{"formula": "Ti center in a FER zeosil containing 3 Ge", "xc": "PBE-D4", "host–guest binding energy for CH3CN [kJ/mol]": 69.7, "mass density (ρ) [g/cm3]": 2.00, "pore limiting diameter [Å]": 4.1}